Simulation summary

SnSi3 [R3m], (11-20) surface, 4.0 Å film, hydrogen-capped by GGA-PBEsol => nucleus-to-nucleus film thickness excluding hydrogen atoms 2.116 angstrom, shortest distance between non-H atoms 2.343 angstrom
YTaO4 [C2/m] by MACE-MPA-0 (machine-learned potential) => bulk modulus B0 143 GPa